First-principles data

A two-dimensional crystal of rhombohedral Sb2Te3 (R-3m) (2-layer-thick film) was studied in PBE+D3(BJ), where its direction-averaged hole mass mh (harmonic mean) equals 0.179 m₀.
Within DFT-r2SCAN, TiWTa4Al18 (Cmmm) is found to have a D(E) averaged from about 0.4 eV below to about 0.4 eV above EF of 0.187 states/eV per atom.
Ni2CoSi6 (Immm) was studied in AM05, where its D(E) averaged from about 0.4 eV below to about 0.4 eV above EF equals 0.170 states/eV per atom.
Within RPBE, a neutral W-on-Bi antisite defect (W_{Bi}) (site 2 of 2) in WZrBi2O8 (C2) (24 atoms per supercell) (remark: doubtful) is found to have a total spin magnetic moment of the cell of 3 μ_B and a maximum spin magnetic moment on a single atom of 1.171 μ_B.
Neutral interstitial O (O_{i}) in AlInSc5N7 (Cm) (28 atoms per supercell) was studied in DFT-PBEsol, where its maximum host-atom displacement equals 0.503 Å.
Within DFT-PBEsol, a neutral vacancy on the Al sublattice (V_{Al}) (next to 8 Al and 4 Cu) in CuAl2 (Cmcm) (36 atoms per supercell) is found to have a D(E) averaged from about 0.4 eV below to about 0.4 eV above EF of 0.341 states/eV per atom.
A two-dimensional crystal of ordered In0.25Ga0.75Se (Cm) (1-layer-thick film) was studied in PBE+D3(BJ), where its conduction-band effective mass equals 0.16 m₀.
Si substituting for Al (site 5 of 5) in WMoAl10 (P312) (1 in 30) was studied in DFT-PBE, where its lattice parameter along the a axis equals 4.910 Å, its lattice parameter c equals 8.863 Å, its avg. dopant–NN distance (12 neighbors) equals 2.772 Å and its ΔV/V (per-atom volumes) equals -0.505 %.
A (100) slab of AlNaSi (roughly 8 angstroms thick) was studied in DFT-PBEsol, where its electron affinity χ equals 3.28 eV.
Within DFT-PBE, ordered ZnGe0.5Si0.5N2 (Pc) is found to have a lattice parameter along the a axis of 5.165 Å, a unit cell dimension b of 6.411 Å, a lattice parameter c of 5.397 Å, a calculated density of 5.342 g/cm³, a mean NN distance of 1.864 Å and an angle between the a and c axes of the conventional cell of 90.01 °.
Within LAK, FeB2(100) surface (Pnma) (7.2 Å thick) is found to have a calculated band gap of 0.00 eV.
Within DFT-PBEsol, AlTi(11-20) surface (P-6m2) (7.1 Å thick) is found to have a mean NN distance of 2.713 Å, an extent of the slab's atomic coordinates along the surface normal of 5.476 Å and a min. internuclear distance of 2.678 Å.
A two-dimensional crystal of ordered InSe0.5S0.5 (R3m) (1-layer-thick film) was studied in PBE+D3(BJ) (remark: doubtful), where its ionization energy equals 6.29 eV.
A neutral As vacancy in AlBAsSb (R3m) (28-atom cell, from the pure elements) was studied in DFT-PBE, where its E_f equals 2.86 eV.
AuAsTe2(11-20) surface (P3m1) (9.4 Å thick) was studied in DFT-PBE, where its WF equals 4.18 eV.
Within DFT-r2SCAN, Mo on the Ta site (Mo_{Ta}) in ordered Ta0.5Nb0.5N (Cmc2_1) (site fraction 1/8) is found to have a lattice parameter along the a axis of 5.749 Å, a unit cell dimension b of 5.885 Å, a lattice parameter c of 5.091 Å, an avg. dopant–NN distance (6 neighbors) of 2.223 Å and a ΔV/V (per-atom volumes) of -0.465 %.
The (010) surface of PdPt2Co3O6 (C2/m) (12.7 Å film) was studied in DFT-PBEsol, where its D(E) averaged from about 0.2 eV below to about 0.2 eV above EF equals 0.383 states/eV per atom, its spin polarization near the Fermi level equals -23.86 % and its maximum spin magnetic moment on a single atom equals 1.514 μ_B.
A neutral vacancy on the Se sublattice (V_{Se}) in ZrSSe (P-6m2) (vs. pure elements, 24 atoms/cell) was studied in DFT (LDA) (remark: doubtful: it includes the strain energy of another functional's geometry), where its E_f equals 1.94 eV.
AlAs(110) surface (18.1 Å thick) was studied in DFT-PBEsol, where its calculated band gap equals 0.84 eV. Experiment gives bulk AlAs (zincblende, F-43m) a band gap of 2.13 eV (300 K).
Within DFT-HSE06, GaAl5As6 (P3m1) is found to have a calculated width of the largest electronic gap close to EF of 2.046 eV and a calculated energy gap between occupied and unoccupied states of 2.046 eV.
Within HSE06@PBE, a two-dimensional crystal of ordered Mg0.5Zn0.5Cl2 (C2/m) (2-layer-thick film) is found to have a calculated minimum direct band gap of 6.063 eV.
The (100) surface of Cs2PdI6 (I4/mmm) (4.4 Å film) was studied in DFT-r2SCAN, where its electron affinity χ equals 4.85 eV.
O on the N site (O_{N}) in wurtzite BN (-0.75% biaxial strain in the (0001) plane, 1/18 doping) was studied in MACE-MPA-0 (machine-learned potential), where its substitution energy E_sub equals -0.59 eV.
Within DFT (LDA), Si3CGe2(100) surface (I-4m2) (5.4 Å thick) (remark: doubtful: the cell's symmetry or starting geometry may have kept it from a lower structure) is found to have a WF of 5.18 eV.